Calculated properties

aqueous [CdCl$_2$(H$_2$O)$_4$] (oct, singlet) → [CdCl$_2$(H$_2$O)$_3$] (TBP, singlet) conversion, equation balanced using liquid H2O; ωB97M-V/SMD//B3LYP-D4 with 12 explicit outer waters and a learned potential's vibrations (remark: not checked against measurements; unsure by about 10 kJ/mol); standard Gibbs free energy change at 25 °C 8.0 kJ mol⁻¹